| Crystal | Symmetry | Case | Functional | Remark | Result |
|---|---|---|---|---|---|
| added oxygen atom in amorphous W2N | - | in one cell, at the highest saddle of the easiest endless path, with nearby atoms W 1.92, W 1.94, W 2.19, W 2.23 Å away, without zero-point energy | PBEsol on rescaled r2SCAN geometries | not checked against measurements; a cell of the glass isn't fully settled; for H in metallic glasses such barriers are mostly above the measured ones; a learned potential made the glass | energy barrier to permeation per permeating atom measured from gas-phase O2 (S = 1) -0.07 eV; activation energy for diffusion 3.45 eV |
| amorphous oxide of Ga and Zn in the atomic ratio 2:1 | - | Zn atom (bonded to 4 O at 1.90 to 2.04 Å), defect-free quenched configuration #2 | HSE06 on r2SCAN geometries | such values missed their lab check; a learned potential made the glass; the sign means little, as η is near 1 | nuclear quadrupole coupling constant C_Q of ⁶⁷Zn 16.6 MHz |
| cubic Cd3In | Pm-3m | r2SCAN lattice parameters and atomic positions | LAK + Boltzmann transport with a constant relaxation time | the same calculation in r2SCAN missed its lab check on Hall coefficients for a constant mean free path; the lattice has imaginary phonons at 295 K in one or more functionals | low-field ordinary Hall constant at 295 K (positive if hole-like) -0.619 ×10⁻¹⁰ m³/C |
| SiO2 with an amorphous structure | - | one H2O molecule | r2SCAN on r2SCAN+rVV10 geometries | the same calculation in r2SCAN+rVV10 missed its lab check on average over such films; a learned potential made the glass; in some cells what the saddle joins is unconfirmed, or the barrier is only a lower bound for its path, or the gas only turns or shifts at the saddle, or one of the path's saddles is unconfirmed, so the barrier may be too low, or the top is approximate, as no saddle converged, or a lower path may be missing | median permeation barrier over 5 cells (highest point on the lowest-barrier path through the glass, relative to the free gas) 0.31 eV; median diffusion activation energy ED (5 cells, maximum along the most favourable pathway through the glass, measured from the most stable site) 0.63 eV |
| an isolated pair of neutral Co and Hf atoms | - | lowest electronic state found, classical scattering by the repulsive part of the potential, by centre-of-mass energy | scalar-relativistic MP2 | not checked against measurements; less sure, as one determinant describes the pair poorly; far from CCSD(T), as second order isn't enough | transport cross section at 100 eV 3.77 Å²; transport cross section at 300 eV 2.55 Å² |
| a Ge dangling bond (backed by three Ge) with added H near the interface of HfO2 on Ge(001) | - | 0.4 Å into the Ge from interface 1, the upper (001) face of Ge against HfO2 | HISS | one site in one model; shallow levels aren't counted; a lower structure may be missing | q for all EF within the Ge band gap 0.00 e |
| wz-Al0.75Sc0.25N with Zr and compensating vacancies on 6.25% and 2.08% of the cation lattice sites, respectively | - | (0001) thin film under -2% biaxial strain, one quasirandom Al32Sc12Zr3N48 supercell | r2SCAN+rVV10 | - | V per cation 22.51 Å^3; c-to-a ratio 1.571; mean wurtzite internal parameter u 0.3935; average in-plane stress (positive = tensile, negative = compressive) -6.6 GPa |
| low-density amorphous structure of InGaZnO4 at 4.75 grams per cubic centimetre | - | Zn atom (bonded to 3 O and 1 H; to 4 O without the defect; 1.88 Å from the defect) at an O vacancy holding two H (charge 0; as two H on metals; the missing O was bonded to 2 In, 1 Ga and 1 Zn; nearest metals In at 2.0 Å, Ga at 2.3 Å, In at 2.5 Å, Zn at 2.5 Å and Zn at 3.4 Å) | DFT (r2SCAN) | not checked against measurements; a learned potential made the glass; with the core hole its sign may differ | initial-state Zn 1s core-level shift (CLS) from the mean Zn binding energy in the defect-free film 0.19 eV; initial-state Zn 1s core-level binding energy shift relative to the same atom in the defect-free structure 0.38 eV |
| a (111) superlattice of perovskite SrTiO3 and LaAlO3 | - | 2 and 2 cation planes in turn, stress-free | r2SCAN+rVV10 | not checked against measurements | formation energy relative to 0.5 perovskite SrTiO3 + 0.5 perovskite LaAlO3 33.7 meV per formula unit |
| hexagonal Ru (elemental ruthenium) | P63/mmc | (0001) intrinsic stacking fault of type I2 with an H interstitial | DFT (r2SCAN) | - | net atomic charge of H from Bader analysis, lowest-energy site in the fault -0.21 e; nearest-neighbor distance of H at the most stable fault site 1.957 Å; Bader charge of H far from the fault -0.23 e; shortest interatomic distance to H at a site far from the fault 1.931 Å; relaxation volume Ω_rel in the bulk-like region distant from the fault 2.2 Å^3 |
| the gas-phase dissociative electron attachment e⁻ + SnF(OH) → Sn(OH)⁻ + F | - | - | ωB97M-V//ωB97X-D3(BJ) | not checked against measurements | reaction threshold energy from thermochemistry at 0 K 4.52 eV |
| β-Ga2O3 | C2/m | C on O's site, on the O site with 3 Ga neighbours at a mean 1.87 Å, net spin 0 μB at charge 0 and 1 μB at charge -1 | DFT (r2SCAN) | one vibration describes it poorly; the host also self-traps holes; such values missed their lab check | 0 K emission peak width (FWHM) for capture of a VBM hole by the -1 charge state 0.41 eV |
| a-HfO2 (6.7 OH/nm²) | - | reaction SiMe3(NMe2) → SiMe3* + NMe2* (with further changes of bonds; SiMe3(NMe2) = (dimethylamino)trimethylsilane), A = 1.19 nm², P = 10 Pa | transition-state theory on rev-vdW-DF2//r2SCAN+rVV10 | this method missed its lab check on sticking probabilities; one patch of a glass that a learned potential made; with estimated vibrations | base-10 logarithm of the unimolecular rate constant from the adsorbed state in s⁻¹ at 250 °C -2.3 |
| gaseous HBr | - | name: hydrogen bromide | PBE0-D3(BJ)//ωB97X-D3(BJ) | not checked against measurements; the ion is at best metastable | EA (adiabatic, anion made up of loosely associated fragments) -0.12 eV; VDE of the anion (dissociated into weakly bound fragments) 2.44 eV |
| the gas-phase dissociation AsO2Cl → AsOCl + O | - | - | PBE0-D3(BJ)//ωB97X-D3(BJ) | not checked against measurements | bond dissociation energy (BDE) at 0 K 2.75 eV |
| zinc blende AlN co-doped with 6.25% Zn and 2.08% W on the cation sites | - | zero stress, one Al44Zn3WN48 special quasirandom structure (SQS) | r2SCAN+rVV10 | not checked against measurements | energy above the wurtzite phase 28.8 meV per formula unit |
| gaseous nBuSH | - | name: 1-butanethiol | binary-encounter-Bethe (BEB) theory on Hartree-Fock orbitals with an ωB97M-V threshold | not checked against measurements | total electron-impact ionization cross section Q_ion(10 eV) 0.182 Å²; total electron-impact ionization cross section Q_ion(12 eV) 0.613 Å²; total electron-impact ionization cross section Q_ion(15 eV) 1.97 Å²; total electron-impact ionization cross section Q_ion(20 eV) 5.24 Å²; total electron-impact ionization cross section Q_ion(30 eV) 10.0 Å²; total electron-impact ionization cross section Q_ion(50 eV) 13.9 Å² |
| (111) surface of BaF2 | - | reaction Ba* + F* + Hacac(g) → Ba(acac)* + HF(g) at a top Ba atom (originally bonded to 7 F), 1.48 nm² surface cell | r2SCAN+rVV10 | not checked against measurements | ligand uptake energy (negative = exothermic) 0.26 eV |
| CoSi2 (cobalt disilicide) | - | (335) face, fluorite-type, no reconstruction, stoichiometric stepped surface with (111) terraces ending in a full Si-Co-Si layer, edge termination ranked second in stability by PBEsol at the midpoint of the chemical potential range, minimum coordination number 5 (on Si) | RPBE on rescaled PBEsol geometries | not checked against measurements | work function Φ 4.76 eV |
| anti-CdI2-type dititanium monoxide | - | r2SCAN lattice parameters and atomic positions | r2SCAN + Boltzmann transport with a constant mean free path | this method missed its lab check | Hall carrier density at 295 K from the absolute value of the average Hall coefficient 2.47 ×10²² cm⁻³; Hall mobility per nanometre of carrier mean free path (T = 295 K) 1.57 cm²/Vs |
| unsupported 8-cation-layer (011) slab cleaved from ferroelectric o-Hf0.5Zr0.5O2 (Pca21) | - | polar axis along c, alternating Hf and Zr planes, 3 HCl adsorbed per 37 Å² surface cell on each side | r2SCAN+rVV10 | not checked against measurements; it may have no barrier to the lower form; only metastable | cation sublattice layer spacing L1–L2 (L1 at the positive face of the polarization P) 1.636 Å; cation sublattice layer spacing L2–L3 (L1 at the positive face of the polarization P) 1.867 Å; cation sublattice layer spacing L3–L4 (L1 at the positive face of the polarization P) 1.780 Å; cation sublattice layer spacing L4–L5 (L1 at the positive face of the polarization P) 1.815 Å; cation sublattice layer spacing L5–L6 (L1 at the positive face of the polarization P) 1.792 Å; cation sublattice layer spacing L6–L7 (L1 at the positive face of the polarization P) 1.764 Å |
| bare rutile TiO2(110) | - | ordered monolayer of the thiol C8H18S (R-SH → RS* + H*, R = octyl, H* on a surface anion), packing density 2.61 molecules/nm², 1 per supercell | BEEF-vdW on rev-vdW-DF2 geometries | this kind of calculation missed its lab check; sensitive to the slab's thickness; such changes were mostly too negative | work function change upon coating (vacuum level shift, no band bending) -0.67 eV |
| gas-phase TS for protolytic formation of Rh(CH2CHCH2)2(OOH) from Rh(CH2CHCH2)3 and H2O2 with release of CH3CHCH2 | - | singlet PES | ωB97X-D3(BJ) | - | H···C separation in the nascent bond 1.37 Å; H–C Mayer bond order (forming bond) 0.55 |
| 4H-SiC | P63mc | vacancy of Si next to interstitial F, 4H polytype, charge 0, spin 3/2, on the hexagonal site of Si, about Cs symmetry, nucleus: C with 4 Si at 1.88 to 1.89 Å, 2.87 Å from the atom with the most spin, mean of 2 alike | PBEsol on HSE06 geometries | a state with opposed spins is lower; not HSE06's ground state | ¹³C isotropic hyperfine parameter a_iso 4.51 MHz; ¹³C anisotropic hyperfine parameter b (A∥ = a + 2b) 1.53 MHz; net spin within the atom's Voronoi cell 0.043 electrons |
| cubic C (carbon) | Fd-3m | Mo_C defect, q = -1, spin S = 1/2 | DFT (r2SCAN) | rough, as its electronic state depends on the k-points | shortest Mo–C distance around Mo (×4) 1.86 Å |
| otherwise H-covered Ge(001)-2×1 | - | reaction SiH3Cl(g) → SiH3* + Cl* (dissociative adsorption) at the two atoms of one dimer (bare Ge and bare Ge), 2.56 nm² cell | HSE06-D3(BJ)//r2SCAN+rVV10 with a ωB97M-V cluster correction | r2SCAN+rVV10 missed its lab check on barriers | energy barrier measured from the adsorbed state 0.52 eV; TS energy vs. separated reactants 0.03 eV; reverse reaction barrier 1.71 eV; Ea,overall (largest energy increase from any state to a later one) 0.52 eV |
| clean W(110) surface | - | (cyclopentadienyl)tris(dimethylamido)hafnium adsorbed on a full inhibitor layer of 1,3-dimethylimidazol-2-ylidene (bound by IMe → C5H7N2* + ½ H2; 3.4 per nm²), less one molecule per cell,, 1.48 nm² supercell | rev-vdW-DF2//r2SCAN+rVV10 | not checked against measurements; its electronic state is in doubt | adsorption energy for molecular (undissociated) adsorption, negative if favourable -0.82 eV |
| Sc-substituted polar orthorhombic ZrO2 with Sc on 6.25% of cation sites and 1.56% of the O sites vacant to compensate it | - | 0% biaxial strain relative to the polar phase's (001) plane, lowest-energy orientation for this phase, one Zr30Sc2O63 SQS cell | HSE06 on r2SCAN+rVV10 geometries | not checked against measurements | shift of the highest occupied level from its position in the polar Pca2_1 film, using anion alignment 0.00 eV; conduction band minimum relative to that of the polar Pca21 film (aligned at the anions) 0.00 eV |
| the reaction Al(iPr-amd)I2* → Al(iPr-amd)I* + I* on Al/Co-terminated CoAl(110) | - | iPr-amd: N,N'-diisopropylacetamidinate | rev-vdW-DF2 | this method puts whole depositions too far uphill; an adsorbate has partly split; a bond is so stretched that an adsorbate may be little more than its pieces | reaction energy at infinite separation of the adsorbed species -0.31 eV |
| gas-phase reaction SbH2F → SbH + HF | - | - | transition-state theory on ωB97M-V//PBE0-D3(BJ) | not checked against measurements; the products need a change of spin | log10 of the high-pressure-limit rate constant in s⁻¹ at 200 °C -11.2; log10 of the high-pressure-limit rate constant in s⁻¹ at 300 °C -6.9; log10 of the high-pressure-limit rate constant in s⁻¹ at 400 °C -3.8 |
| amorphous In-Ga-Zn-O (In:Ga:Zn = 2:2:1) | - | O atom (bonded to 1 In, 2 Ga and 1 Zn at 1.87 to 2.17 Å), defect-free quenched configuration #5 | LAK on r2SCAN geometries | such values missed their lab check; a learned potential made the glass | ¹⁷O C_Q 2.55 MHz |
| clean (0001) facet of α-Al2O3 | - | reaction Al* + 3 Hacnac(g) → Al vacancy holding 3 H + Al(acnac)3(g) (acnac = 4-iminopent-2-en-2-olate) at a top Al atom (originally bonded to 3 O), 1.37 nm² surface cell | r2SCAN+rVV10 | this method missed its lab check on which materials etch | overall reaction energy per atom removed -2.44 eV |